- amorphous InGaZnO₄, Zn atom (with a share of the trapped electrons; neighbours O at 1.99, 2.00 and 2.02 Å; nearest metal Ga at 2.44 Å; 1.86 Å from the defect) at an O vacancy holding one H (charge -1; as H on metal; the missing O was bonded to 3 In and 1 Ga; nearest metals Ga at 1.5 Å, Zn at 1.9 Å, Ga at 2.2 Å, Zn at 3.2 Å and Ga at 3.3 Å): LAK on r2SCAN geometries (remark: such values missed their lab check; a learned potential made the glass; metals trap two of the electrons, and in HSE06 such forms are almost never as stable as charge +1) C_Q (e²qQ/h) of ⁶⁷Zn -19.1 MHz, quadrupole asymmetry parameter η 0.46
- amorphous In-Ga-Zn oxide (In:Ga:Zn = 1:1:2), Zn atom (bonded to 4 O at 1.97 to 2.08 Å), defect-free, quenched sample 4: HSE06 on r2SCAN geometries (remark: such values missed their lab check; a learned potential made the glass) C_Q (e²qQ/h) of ⁶⁷Zn -18.9 MHz
- amorphous mixed oxide of indium, gallium and zinc in the atomic proportions 1:3:2, Zn atom (bonded to 4 O; 3.90 Å from the defect) at an O vacancy holding one H (charge -1; as H on metal; the missing O was bonded to 1 Ga and 3 Zn; nearest metals Ga at 1.6 Å, Zn at 1.6 Å, Ga at 2.0 Å, Ga at 3.2 Å and Ga at 3.3 Å): LAK on r2SCAN geometries (remark: such values missed their lab check; a learned potential made the glass; it may ionize in a larger cell; metals trap two of the electrons, and in HSE06 such forms are almost never as stable as charge +1) C_Q (e²qQ/h) of ⁶⁷Zn 24.9 MHz
- amorphous gallium-zinc oxide (1:5 Ga:Zn), Zn atom (bonded to 4 O; 2.60 Å from the defect) at interstitial H (charge +1; as a hydroxyl; nearest metals Zn at 2.6 Å, Zn at 2.7 Å, Zn at 2.8 Å, Zn at 3.0 Å and Zn at 3.0 Å): HSE06 on r2SCAN geometries (remark: such values missed their lab check; a learned potential made the glass; includes a lasting rearrangement of the glass) C_Q (e²qQ/h) of ⁶⁷Zn -23.5 MHz
- amorphous mixed oxide of indium, gallium and zinc in the atomic proportions 1:2:1, Zn atom (bonded to 4 O; 2.72 Å from the defect) at an O vacancy holding two H (charge 0; as two H on metals; the missing O was bonded to 3 In; nearest metals In at 2.1 Å, In at 2.1 Å, In at 2.1 Å, Ga at 3.2 Å and Zn at 3.7 Å): HSE06 on r2SCAN geometries (remark: such values missed their lab check; a learned potential made the glass) C_Q (e²qQ/h) of ⁶⁷Zn -25.2 MHz
- amorphous Ga-Zn oxide (Ga:Zn = 1:2), Zn atom (bonded to 4 O; 3.96 Å from the defect) at an O vacancy holding two H (charge 0; as two H on metals; the missing O was bonded to 2 Ga and 1 Zn; nearest metals Ga at 1.8 Å, Zn at 2.0 Å, Zn at 2.5 Å, Zn at 2.6 Å and Zn at 3.5 Å): HSE06 on r2SCAN geometries (remark: such values missed their lab check; a learned potential made the glass; includes a lasting rearrangement of the glass) C_Q (e²qQ/h) of ⁶⁷Zn 30.6 MHz